Within r2SCAN+U, jimboite (Mn3B2O6) is found to have an E_f of -2.4 eV atom⁻¹.